We ran r²SCAN+rVV10 on the band of the torsion of CH3 bonded to Si (mixed with the skeletal bend at Si bonded to three C and O; 2 modes per cell) at the reacting site after the step O-H* + SiMe3(NMe2) → O-SiMe3* + HNMe2 on OH-terminated 4H-SiC(0001) (one OH per surface Si atom) (1.0 nm² cell) (remark: an idealized termination; the product may have lower forms; less sure, as it couples to atoms that were held) and found that its intensity-weighted ⟨ν̃_harm⟩ is 314 1/cm. We ran rev-vdW-DF2 on the band of the antisymmetric Ru-C stretch of CH bonded to two C and Ru (mixed with the skeletal bend at Ru bonded to 10 C; skeletal bend at C bonded to three C and Ru; the higher in wavenumber of 2 such; one mode per cell) at the reacting site after the step Ru(EtCp)2 → C14H17Ru* + H* (Ru(EtCp)2 dissociates at a C-H bond of an ethyl's CH3) on Ir(111) with a (2×2) O adlayer at quarter-monolayer coverage in fcc hollows (1.0 nm² cell) (remark: such values missed their lab check in r2SCAN+rVV10; the product may have lower forms) and found that its ν̃_harm is 436 1/cm. When the band of the rock of CH3 bonded to N (the highest in wavenumber of 3 such; one mode per cell) at the reacting site before the step NMe2* + H* → HNMe2 (earlier: HNMe2 dissociates at a bond to H) on clean Rh(111) (1.0 nm² cell) is calculated with rev-vdW-DF2 (remark: such values missed their lab check in r2SCAN+rVV10), the ν̃_harm is 1163 1/cm. We ran rev-vdW-DF2 on the band of the bend of SH bonded to Hf (mixed with the bend of OH bonded to Hf and Si; one mode per cell) at the reacting site after the step O-Hf(OMe)3* + H2S → O-Hf(OMe)2(SH)* + MeOH (earlier: Hf(OMe)4 monomer binds at O-H and loses OMe as MeOH) on hydroxylated (101) face of α-cristobalite SiO$_{2}$ with 4.9 OH nm⁻² present as single silanols (1.6 nm² cell) (remark: such values missed their lab check in r2SCAN+rVV10; the product may have lower forms; less sure, as it couples to atoms that were held) and found that its ν̃_harm is 529 1/cm. We ran HSE06 at r²SCAN's lattice on a nearest-neighbor N$_{Se}$–Li$_{Zn}$ pair in cubic ZnSe (charge -1, C3v symmetry, local vibrational mode: the 3rd highest of 3, degenerate) (remark: the cell may be too small) and found that its harmonic vibrational frequency (64-site supercell, single k-point) is 334 1/cm. We ran PBEsol on the band of the symmetric Ru-N stretch of N bonded to two C and two Ru (mixed with the motion of the slab's own bonds; skeletal bend at N bonded to two C and two Ru; one mode per cell) at the reacting site after the step Ti(NMe2)4 → Ti(NMe2)3* + NMe2* on Ru(0001), with a quarter layer of O in hcp hollows (2×2) (1.0 nm² cell) (remark: such values missed their lab check in r2SCAN+rVV10; the product may have lower forms) and found that its ν̃_harm is 324 1/cm. We ran HSE06 at r²SCAN's lattice on a nearest-neighbor P$_{Si}$–P$_{Si}$ pair in Si$_{2}$N$_{2}$O (space group Cmc2$_{1}$) (charge 0, C1 symmetry, local vibrational mode: the highest of 2, mainly a stretch of N-P) (remark: its lab check passed, but had no case like this) and found that its ν$_{harm}$ is 1320 1/cm. When the band of the bend of OH bonded to three Mo (the higher in wavenumber of 2 such; one mode per cell) at the reacting site before the step OH* → O* + H* (earlier: OH is adsorbed alone) on clean Mo(110) (1.1 nm² cell) is calculated with rev-vdW-DF2 (remark: such values missed their lab check in r2SCAN+rVV10), the ν̃_harm is 586 1/cm. When the band of the Ge-H stretch of GeH bonded to three Si (2 modes per cell) at the reacting site before the step H* + H* → H2(g) (at two neighbouring top atoms (Ge-H and Ge-H)) on hydrogen-terminated Si(111) surface (1.2 nm² cell) is calculated with PBEsol, the intensity-weighted ⟨ν̃_harm⟩ is 2006 1/cm. When a nearest-neighbor Ti$_{Mg}$–B$_{Mg}$ pair in B1 MgO (charge +3, Cs symmetry, local vibrational mode: the highest of 4) is calculated with RPBE at r²SCAN's lattice (remark: its lab check passed, but had no case like this), the ν$_{harm}$ is 1141 1/cm. When a nearest-neighbor F$_{i}$–Si$_{Ge}$ pair in alpha-Ge (at the measured lattice, charge +1, C1 symmetry, local vibrational mode: the 2nd highest of 4, an asymmetric Ge-Si-Ge stretch) is calculated with PBEsol, the harmonic vibrational frequency (64-site supercell, single k-point) is 405 1/cm. We ran PBEsol on the band of the N-H stretch of hydrogen-bonded NH bonded to two Si (one mode per cell) at the reacting site after the step N-H* + SiPh(OMe)3 → N-SiPh(OMe)2* + MeOH on β-Si3N4(0001) with 6.0 NH2 and 6.0 NH per nm² (1.5 nm² cell) (remark: such values missed their lab check in r2SCAN+rVV10; the product may have lower forms) and found that its ν̃_harm is 3036 1/cm. We ran r²SCAN+rVV10 on a loss peak (mostly the O-H stretch of OH bonded to Ga and In) in the infrared difference spectrum (after less before, reacting groups only, field normal to the surface, 20 cm-1 line width) of the step O-H* + O-AlMe2* → (O)2AlMe* + CH4 (earlier: AlMe3 monomer binds at O-H and loses Me as CH4) on a-InGaZnO$_{4}$ with 6.9 surface OH sites per nm² (1.2 nm² cell) (remark: such values missed their lab check in r2SCAN+rVV10; one small patch, and a learned potential made the glass; noisy force constants; the product may have lower forms) and found that its ν̃_harm is 3806 1/cm. When a nearest-neighbor H$_{i}$–Al$_{La}$ pair in hexagonal La$_{2}$O$_{3}$ (charge +1, C1 but nearly Cs symmetry, local vibrational mode: the 4th highest of 7) is calculated with r2SCAN (remark: its lab check passed, but had no case like this), the ν$_{harm}$ is 687 1/cm. When a nearest-neighbor F$_{O}$–C$_{Al}$ pair in sapphire (Al$_{2}$O$_{3}$) (charge +3, C1 symmetry, local vibrational mode: the 2nd highest of 3) is calculated with r2SCAN (remark: its lab check passed, but had no case like this), the ν$_{harm}$ is 1389 1/cm, the vibrational frequency in the harmonic approximation with the defect's C labelled as ¹³C rather than ¹²C is 1349 1/cm and the harmonic vibrational frequency with ¹⁸O substituted for ¹⁶O at an O site 1.30 Å from the defect C atom is 1379 1/cm. We ran r²SCAN+rVV10 on the band of the antisymmetric N-C stretch of CH3 bonded to N (mixed with the rock of CH3 bonded to N; the higher in wavenumber of 2 such; one mode per cell) at the reacting site after the step SiMe3* → SiMe2* + Me* (earlier: SiMe3(NMe2) dissociates at its bond to NMe2) on clean Al(111) (1.1 nm² cell) (remark: such values missed their lab check in r2SCAN+rVV10; the product may have lower forms) and found that its ν̃_harm is 1109 1/cm. When a nearest-neighbor N$_{P}$–Cd$_{In}$ pair in zinc blende InP (space group F$\bar{4}$3m) (charge -1, C3v symmetry, local vibrational mode: the 2nd highest of 2) is calculated with RPBE at r²SCAN's lattice, the harmonic vibrational frequency (64-site supercell, single k-point) is 383 1/cm. When the band of the C-H stretch of CH3 bonded to N (the 5th highest in wavenumber of 6 such; one mode per cell) at the reacting site after the step Hf(NMe2)4 → Hf(NMe2)3* + NMe2* on bare AlN(10-10) (0.9 nm² cell) is calculated with r²SCAN+rVV10 (remark: the product may have lower forms), the ν̃_harm is 2896 1/cm, the band position with Morse anharmonic correction is 2764 1/cm and the vibrational wavenumber in the harmonic approximation with hydrogen exchanged for deuterium is 2095 1/cm. We ran r²SCAN+rVV10 on the band of the twist of CH2 bonded to C and Ru (mixed with the rock of CH2 bonded to C and Ru; 2 modes per cell) at the reacting site after the step Ru(dmbd)(CO)3 → Ru(dmbd)(CO)2* + CO* (dmbd = 2,3-dimethylbutadiene) on clean W(110) (1.1 nm² cell) (remark: such values missed their lab check in r2SCAN+rVV10; the product may have lower forms) and found that its intensity-weighted ⟨ν̃_harm⟩ is 774 1/cm and its vibrational wavenumber in the harmonic approximation with hydrogen exchanged for deuterium is 573 1/cm. When a nearest-neighbor P$_{Se}$–Cl$_{Se}$ pair in 2H-WSe$_{2}$ (2H polytype, at the measured lattice, charge 0, C3v symmetry, local vibrational mode: the 2nd highest of 2, 2-fold degenerate) is calculated with HSE06, the ν$_{harm}$ is 348 1/cm. We ran r²SCAN+rVV10 on a gain peak (mostly the O-H stretch of weakly hydrogen-bonded OH bonded to three Zn) in the infrared difference spectrum (after less before, reacting groups only, field normal to the surface, 20 cm-1 line width) of the step O-H* + MoO2Cl2 → O-MoO2Cl* + HCl on hydroxyl-covered wurtzite-type ZnO(0001) with 5.6 bridged OH groups per nm² (1.1 nm² cell) (remark: such values missed their lab check in r2SCAN+rVV10; the slab has an unscreened polarization field; the product may have lower forms) and found that its ν̃_harm is 3785 1/cm. We ran HSE06 at r²SCAN's lattice on B on Ge's site next to a vacancy of Si in zinc-blende SiGe (space group F-43m) (an ordered alloy, charge +1, C3v symmetry, local vibrational mode: the 2nd highest of 4, mostly of atoms other than the defect's B, degenerate, in a phonon gap) (remark: its lab check passed, but had no case like this) and found that its harmonic vibrational frequency (64-site supercell, single k-point) is 336 1/cm. When interstitial O next to interstitial O in cubic Y2O3 (space group Ia-3) (charge -2, C1 symmetry, local vibrational mode: the highest of 4, mainly a stretch of O-O) is calculated with RPBE at r²SCAN's lattice (remark: its lab check passed, but had no case like this), the ν$_{harm}$ is 863 1/cm. When the band of the bend of OH bonded to Hf and Mo (mixed with the bend of OH bonded to two Hf; one mode per cell) at the reacting site after the step O-H* + MoO2Cl2 → O-MoO2Cl* + HCl on a-HfO$_{2}$ with 6.7 surface OH sites per nm² (1.2 nm² cell) is calculated with rev-vdW-DF2 (remark: such values missed their lab check in r2SCAN+rVV10; one small patch, and a learned potential made the glass; the product may have lower forms), the ν̃_harm is 811 1/cm.